Calculated properties

α-cristobalite SiO2(101) slab terminated by 4.9 single Si–OH groups per nm² of surface, etch step (*O)3Si(CH3) + HCl(g) → (*O)3SiCl + CH4(g) (HCl replacing CH3), 1.63 nm² cell / transition-state theory on RPBE//r2SCAN+rVV10 (remark: r2SCAN+rVV10 missed its lab check on barriers) / log10(r/s⁻¹) for barrier crossing per vacant site from the gas at 1 Torr and 25 °C: -34.0 / log10(r/s⁻¹) for barrier crossing per vacant site from the gas at 1 Torr and 250 °C: -18.2 / log10(r/s⁻¹) for barrier crossing per vacant site from the gas at 1 Torr and 600 °C: -9.7
elementary step *RuF5 + *BH2 → *RuF4 + *BH2F on the Ru(0001) surface / harmonic transition-state theory on optB88-vdW//rev-vdW-DF2 (remark: the same calculation in rev-vdW-DF2 missed its lab check on barriers; a bond is so stretched that an adsorbate may be little more than its pieces; further bonds break past the saddle) / log10 of the reverse rate constant in s⁻¹ at 300 °C, per site at unit coverages: -4.2
Pbcn-phase HfO2 with Ce substituting 6.25% of the cations, clamped to the polar phase's (001) plane at -1% biaxial strain, in its own lowest orientation, one quasi-random Hf30Ce2O64 cell / HSE06 on r2SCAN+rVV10 geometries (remark: not checked against measurements) / calculated electronic band gap (counting any defect levels): 4.20 eV
amorphous InGaZnO4 with 6.9 OH per nm², reaction O-H* + HfCl4 → O-HfCl3* + HCl (first ligand exchange), 1.16 nm² cell / r2SCAN+rVV10 (remark: this method missed its lab check on barriers; one patch of a glass that a learned potential made) / relative energy of the transition state (zero = separated reactants): -1.61 eV / E_a,rev (from adsorbed products): 0.28 eV
Cl⁻ formation from gaseous RuF2Cl by electron-induced ion-pair dissociation, leaving RuF2⁺ / CCSD(T)//ωB97X-D3(BJ) (remark: not checked against measurements) / thermochemical reaction threshold ΔE(0 K): 9.32 eV
amorphous HfO2 surface bearing 6.7 OH groups per nm², reaction O-H* + SiMe2(nBu)(NMe2) → O-SiMe2(nBu)* + HNMe2 (SiMe2(nBu)(NMe2) = butyl(dimethylamino)dimethylsilane), 1.19 nm² cell / ωB97M-V//r2SCAN+rVV10 (remark: r2SCAN+rVV10 missed its lab check on barriers; one patch of a glass that a learned potential made) / ΔE_TS (vs. separated reactants): -0.35 eV
β-Si3N4(0001) with 6.0 × 10¹⁴ cm⁻² OH and 6.0 × 10¹⁴ cm⁻² NH, reaction O-[C3H9Si]* + MoO2Cl2 → O-MoOCl2(O[C3H9Si])* at a full inhibitor layer of (dimethylamino)trimethylsilane (bound by SiMe3(NMe2) + H* → SiC3H9* + C2H7N; 2.0 per nm²), 1.50 nm² cell, gas at 10 Pa / transition-state theory on rev-vdW-DF2//r2SCAN+rVV10 (remark: not checked against measurements; the slab has a lower form; with estimated vibrations) / log10[k(400 °C)/s⁻¹] for the adsorbed precursor state reacting: -4.7
clean Mo(110), reaction Hthd → C11H19O2* + H* (by C-H scission; Hthd = 2,2,6,6-tetramethyl-3,5-heptanedione (enol)), 1.54 nm² cell / r2SCAN+rVV10 / transition-state Bader charge of the reacting Mo atom: 0.28 e / transition-state Bader charge of the reacting C atom: -0.26 e / transition-state Bader charge of the reacting H atom: -0.20 e
clean Si(001)-2×1, reaction SiHCl3(g) → SiCl3* + H* (dissociative adsorption; SiCl3 goes to the Ge atom and H to the Si atom) at the two atoms of one dimer (bare Si and bare Ge), 2.36 nm² cell / r2SCAN+rVV10 / d(Si–Ge) at the TS (bond formed): 2.91 Å / d(H–Si) at the TS (bond formed): 1.67 Å / transition-state interatomic distance of the Si–H bond broken in the reaction: 1.63 Å / lower bound on the size of the imaginary frequency along the reaction coordinate at the TS: 96 cm^-1
clean Si(001)-(2×1) with one C substituted at the closest like top-layer site that is not bonded to the reaction site, reaction PH3(g) → PH2* + H* (dissociative adsorption) at the two atoms of one dimer (bare Si and bare Si), 2.36 nm² cell / transition-state theory on rev-vdW-DF2//r2SCAN+rVV10 (remark: r2SCAN+rVV10 missed its lab check on barriers) / log10(k/s⁻¹) from the adsorbed state at 1000 °C: 10.2
a 3-atom Ni cluster on bare AlN(10-10), unreacted with the surface / r2SCAN+rVV10 (remark: this method missed its lab check; the heaped form may be barely stable, or a saddle) / energy of the heaped or upright form less the flat-lying form: 0.90 eV
Si(100)-(2×1) surface made up of H–Si–Si–OH dimers with all OH groups on one side of the row, band of the rock of CH3 bonded to Si (the highest in wavenumber of 3 such; 3 modes per cell) at the reacting site after the step O-H* + SiMe3(NMe2) → O-SiMe3* + HNMe2, 1.2 nm² cell / r2SCAN+rVV10 (remark: the product may have lower forms) / harmonic freq. (intensity-weighted avg.): 858 cm^-1 / harmonic frequency with H replaced by D: 743 cm^-1